At the r²SCAN+rVV10 level, C18H12Cl4 (space group P-1) shows a volume of 12 Å³ per atom.
According to optPBE-vdW, KBeP (space group P63/mmc) (remark: without LO-TO splitting) has a highest zone-center phonon of 588 cm⁻¹.
According to HSE03, GdPd2Si2 (space group I4/mmm, #139) has a calculated band gap of 0.0 eV.
According to MGGAC, WV3S2Se6 (space group P3m1, #156) has a magnetic moment of 0.3 μB per atom.
According to r2SCAN meta-GGA, Nb2Ni (space group P4/nmm, #129) has a volume of 16 Å³ per atom.
At the DFT (PBEsol) level, Sr2LuBiO6 (space group C2/m) (remark: doubtful) shows an electron effective mass of 0.47 electron masses.
At the PET-OMat-S (machine-learned potential) level, Fe2CoNi (space group I4/mmm, #139) shows a formation energy of 0.0 eV per atom.
At the PBEsol+DMFT level, Re5Ni (space group P4/mmm, #123) (on the lattice of Mn5Ni) shows a largest lasting moment of a d shell in the paramagnet of 0.033 μB, a largest instantaneous moment of a d shell of 1.004 μB and a mass enhancement of the quasiparticles of 1.026.
At the HSE06 hybrid DFT level, Mn3Mg3Se2Te4 (space group Cm) shows a largest spin moment on one atom of 4.505 μB.
According to mTASK, LaAlCl6 (space group C2, #5) (remark: doubtful) has a hole mass (harmonic mean over directions) of 5.649 m_e.
According to TM, Zn2AgS4 (space group Fd-3m, #227) (on the lattice of Co2AgS4) has a density of states within about 0.4 eV of the Fermi level of 0.684 states/eV per atom.
According to optB88-vdW, Au5Al (space group P4/mmm, #123) has a density of states within about 0.2 eV of the Fermi level of 0.301 states/eV per atom.